Simulation summary

## WC (tungsten carbide) [P6̄m2], WC prototype, isotropic in-plane tensile strain in (112̄0), out-of-plane dimension relaxed
r²SCAN results
remark: past the first instability in r2SCAN
in-plane normal stress (along [0001], at the highest stress, positive in tension): 80.0 GPa
in-plane normal stress (perpendicular to [0001] in the plane, at the highest stress, positive in tension): 58.0 GPa
shortest W-C distance (among the unstrained crystal's neighbours, at the highest stress): 2.29 Å
longest W-C distance (among the unstrained crystal's neighbours, at the highest stress): 2.61 Å